Q: What does DFT-HSE06 give for substitutional ruthenium on the aluminum site (RuAl) in ordered AlSb$_{0.5}$As$_{0.5}$ in No. 115 (ordered phase of the alloy)?
A: The emission bandwidth at 300 K for electron capture by a center of charge +1 is 0.24 eV.

Task: estimate the DD-RSH-CAM result for substitutional germanium on the arsenic site (GeAs) in ordered In$_{0.25}$Al$_{0.75}$As in No. 215 (ordered phase of the alloy) (remark: this method missed its lab check on levels).
Answer: emission bandwidth at 300 K for electron capture by a center of charge 0 0.30 eV

Task: estimate the DD-RSH-CAM result for substitutional manganese on the germanium site (MnGe) in quartz-type GeO$_{2}$ (remark: this method missed its lab check on levels).
Answer: emission bandwidth at 300 K for electron capture by a center of charge 0 0.96 eV

Task: estimate the DFT-HSE06 result for substitutional niobium on the magnesium site (NbMg) in ordered Mg$_{0.5}$Zn$_{0.5}$Se in No. 115 (ordered phase of the alloy).
Answer: emission bandwidth at 300 K for electron capture by a center of charge +2 0.36 eV

Task: estimate the DD-RSH-CAM result for substitutional silver on the silicon site (AgSi) in zircon (ZrSiO$_{4}$).
Answer: emission bandwidth at 300 K for electron capture by a center of charge -1 0.73 eV

Q: What does DFT-HSE06 give for substitutional niobium on the boron site (NbB) in Al$_{7}$BN$_{8}$ in No. 8 (ordered phase of the alloy)?
A: The emission bandwidth at 300 K for electron capture by a center of charge +2 is 0.68 eV.

Task: estimate the DFT-HSE06 result for substitutional rhenium on the zinc site (ReZn) in ordered ZnSe$_{0.25}$S$_{0.75}$ in No. 215 (ordered phase of the alloy).
Answer: emission bandwidth at 300 K for electron capture by a center of charge +2 0.30 eV

Task: estimate the DD-RSH-CAM result for Ni on Si's site in HfSiO4 in I41/amd (remark: this method missed its lab check on levels).
Answer: PL band width W(300 K) for hole capture by the -2 state 0.78 eV

Q: What does DD-RSH-CAM give for substitutional bismuth on the cadmium site (BiCd) in zinc blende CdTe in No. 216?
A: The PL band width W(300 K) for hole capture by the 0 state is 0.42 eV.

Task: estimate the DFT-HSE06 result for substitutional vanadium on the aluminum site in ordered AlSb$_{0.125}$As$_{0.875}$ in No. 216 (site 16e of an ordered alloy, neighbours 3×As and 1×Sb, ⟨d⟩ = 2.49 Å) (remark: this method missed its lab check on levels).
Answer: PL band width W(300 K) for hole capture by the -1 state 0.25 eV

Q: What does DFT-HSE06 give for substitutional cobalt on the carbon site (CoC) in Si$_{2}$CN$_{4}$ in No. 41 (remark: this method missed its lab check on levels)?
A: The emission bandwidth at 300 K for electron capture by a center of charge 0 is 0.66 eV.

Task: estimate the DD-RSH-CAM result for substitutional lead on the aluminum site (PbAl) in ordered In$_{0.25}$Al$_{0.75}$P in No. 215 (ordered phase of the alloy) (remark: this method missed its lab check on levels).
Answer: PL band width W(300 K) for hole capture by the 0 state 0.31 eV

Task: estimate the DD-RSH-CAM result for substitutional rhodium on the aluminum site (RhAl) in CuAu-I Ga$_{0.5}$Al$_{0.5}$As (ordered phase of the alloy).
Answer: emission bandwidth at 300 K for electron capture by a center of charge 0 0.23 eV

Task: estimate the DFT-HSE06 result for substitutional bismuth on the selenium site (BiSe) in α-GeSe (remark: may be too deep; a charge may not be stable; not checked against measurements).
Answer: emission bandwidth at 300 K for electron capture by a center of charge 0 0.24 eV

Task: estimate the DD-RSH-CAM result for substitutional niobium on the titanium site (NbTi) in rhombohedral TiBaO$_{3}$ (remark: this method missed its lab check on levels).
Answer: PL band width W(300 K) for hole capture by the 0 state 0.73 eV

Task: estimate the DFT-HSE06 result for Re on Al's site in GaAl7N8 in Cm (an ordered alloy, on the 4b site with 4 N neighbours at a mean 1.89 Å).
Answer: emission bandwidth at 300 K for electron capture by a center of charge +2 0.60 eV

Task: estimate the DD-RSH-CAM result for interstitial W in rhombohedral LaAlO3 in R-3c (remark: a lower state may be missing; the guest may have taken a host atom's site; this method missed its lab check on levels).
Answer: PL band width W(300 K) for hole capture by the +4 state 0.76 eV

Task: estimate the DD-RSH-CAM result for substitutional bismuth on the yttrium site (BiY) in Al$_{3}$YN$_{4}$ in No. 8 (ordered phase of the alloy).
Answer: PL band width W(300 K) for hole capture by the +1 state 0.57 eV

Task: estimate the DFT-HSE06 result for I on As's site in cubic BAs in F-43m.
Answer: PL band width W(300 K) for hole capture by the +1 state 0.32 eV

Task: estimate the DFT-HSE06 result for substitutional sodium on the germanium site (NaGe) in ordered Ge$_{0.25}$Si$_{0.75}$ in No. 115 (ordered phase of the alloy) (remark: this method missed its lab check on levels).
Answer: emission bandwidth at 300 K for electron capture by a center of charge +1 0.23 eV

Q: What does DD-RSH-CAM give for Re on Y's site in YAG (Y3Al5O12) in Ia-3d?
A: The emission bandwidth at 300 K for electron capture by a center of charge +2 is 0.89 eV.

Q: What does DFT-HSE06 give for K on Zn's site in MgZnO2 in Pmc21 (an ordered alloy) (remark: not checked against measurements)?
A: The emission bandwidth at 300 K for electron capture by a center of charge 0 is 0.63 eV.

Task: estimate the DD-RSH-CAM result for K on Zr's site in HfZrO4 in P-1 (an ordered alloy) (remark: a charge may not be stable).
Answer: emission bandwidth at 300 K for electron capture by a center of charge -2 0.83 eV

Task: estimate the DFT-HSE06 result for Ru on Ga's site in Ga3AlP4 in P-43m (an ordered alloy).
Answer: emission bandwidth at 300 K for electron capture by a center of charge +1 0.26 eV

Q: What does DD-RSH-CAM give for interstitial titanium (Ti$_{\mathrm{i}}$) in ordered Mg$_{0.125}$Zn$_{0.875}$Se in No. 216 (ordered phase of the alloy) (remark: a lower state may be missing; this method missed its lab check on levels)?
A: The PL band width W(300 K) for hole capture by the +1 state is 0.30 eV.

Task: estimate the DD-RSH-CAM result for Fe on Zn's site in MgZn3Se4 in P-43m (an ordered alloy) (remark: this method missed its lab check on levels).
Answer: emission bandwidth at 300 K for electron capture by a center of charge +1 0.33 eV

Task: estimate the DFT-HSE06 result for interstitial palladium (Pd$_{\mathrm{i}}$) in corundum-type Ga$_{2}$O$_{3}$ (remark: a lower state may be missing; this method missed its lab check on levels).
Answer: emission bandwidth at 300 K for electron capture by a center of charge +3 0.81 eV

Q: What does DFT-HSE06 give for Pb on Al's site in ScAl7N8 in Cm (an ordered alloy, on the 2a site with 4 N neighbours at a mean 1.91 Å) (remark: a charge may not be stable; this method missed its lab check on levels)?
A: The PL band width W(300 K) for hole capture by the 0 state is 0.62 eV.

Task: estimate the DFT-HSE06 result for substitutional gallium on the magnesium site (GaMg) in ordered Mg$_{0.75}$Cd$_{0.25}$Te in No. 215 (ordered phase of the alloy) (remark: a charge may not be stable; this method missed its lab check on levels).
Answer: PL band width W(300 K) for hole capture by the 0 state 0.36 eV